| Formula | Space group | System | Method | Remark | Result |
|---|---|---|---|---|---|
| Ga4 O8 V1 | C2/m | substitutional Co on the Ga site (4-fold site), 1-in-8 replacement | DFT-HSE06 | doubtful: it includes the strain energy of another functional's geometry | substitutional energy 2.1 eV |
| Ga2 Sc3 Zn7 | C2/m | (100) face, d_slab = 4.2 Å | DFT-PBEsol | - | WF 3.9 eV |
| S8 Ta1 V2 W1 | Pmm2 | substitutional Al on the vanadium site (site 1 of 2), 1-in-4 replacement | rVV10 | - | substitutional energy 1.9 eV |
| Mo1 O6 Sc2 | P4_2/mnm | (001) face, d_slab = 13.9 Å | SCAN+rVV10 | - | EA 2.5 eV |
| Cd1 Hg1 Mg2 Te4 | I-4 | - | WC | - | formation energy from the elements -0.5 eV per atom |
| Ag1 Co2 Cu2 | R3m | substitutional Al on the Cu site (next to 6 Co and 6 Cu), 1-in-14 replacement | DFT-r2SCAN | - | N(E) within ~0.4 eV of E_F 0.551 states/eV per atom; spin polarization P close to the Fermi level -50.08 %; largest atomic spin magnetic moment 2.010 μ_B |
| BaSiN2 | I-42d | - | DFT-HSE06 | - | median optical transition energy 8.706 eV |
| Mg5 P4 Sr1 | P-3m1 | (11-20) face, d_slab = 8.4 Å | DFT-HSE06 | - | ionization energy 4.7 eV |
| Sn2 Y1 Zn1 | - | thin film exposing the (100) face, ≈9-Å-thick layer | HISS | - | WF 4.0 eV |
| Pt6PdSn | P4/mmm | neutral Sn-on-Pd antisite, 32-atom cell, from the pure elements | DFT-PBEsol | doubtful | formation energy -1.2 eV |
| Ca2 Ge3 Pd4 Si1 | P-4m2 | neutral Si interstitial, simulation box of 30 atoms | BEEF-vdW | - | N(E) within ~0.4 eV of E_F 0.451 states/eV per atom |
| Nb1 Pd4 Pt1 | Cmmm | - | DFT-r2SCAN | - | volume 15 Å3/atom |
| Ag1 Bi1 Se3 Sr1 | P2_1/m | - | rev-vdW-DF2 | - | conduction-band effective mass 0.24 m0 |
| Al2 As1 Ga2 P3 | P3m1 | neutral Al vacancy defect (next to 4 P), 32-atom host supercell, chemical potentials taken from the elemental phases | DFT-r2SCAN | - | formation energy 5.1 eV |
| Au2 Ga4 Sr3 | C2/m | (110) face, d_slab = 8.3 Å | DFT-PBEsol | - | N(E) within ~0.2 eV of E_F 0.668 states/eV per atom |
| O1 Sn2 Ti6 | P-3m1 | (0001) face, d_slab = 9.4 Å | SOGGA | - | WF 4.3 eV |
| Zr4N | Pm-3m | C substituting for N, 1 in 8 | DFT-HSE06 | - | substitutional energy 2.1 eV |
| L12 Ag3In | - | (111) face, d_slab = 9.6 Å | optB86b-vdW | doubtful: it includes the strain energy of another functional's geometry | surface energy σ 0.9 J m-2 |
| B4 La3 | Immm | neutral B vacancy defect (site 2 of 2), simulation box of 35 atoms | DFT-HSE06 | - | N(E) within ~0.4 eV of E_F 0.533 states/eV per atom |
| N4 Ta2 Ti1 Zr1 | Pmm2 | - | r2SCAN+SOC | - | N(E) within ~0.4 eV of E_F 0.356 states/eV per atom |
| C1 N2 Nd2 O2 | P-3m1 | - | DFT-r2SCAN | - | volume 15 Å3/atom |
| CaMgGe | P4/nmm | - | DFT (LDA) | doubtful: it includes the strain energy of another functional's geometry | formation energy from the elements -0.6 eV per atom |
| HfMn4Al | F-43m | Zn substituting for Mn, 1 in 16 | DFT-r2SCAN | - | a-axis length 7.268 Å; mean dopant–neighbour distance over the 6 closest atoms 2.525 Å; atomic volume change ΔΩ/Ω_0 22.93 % |
| GaF3 | - | (10-10) film, about 7 Å thick, with H for the outermost F | DFT (LDA) | - | ionization energy 8.2 eV |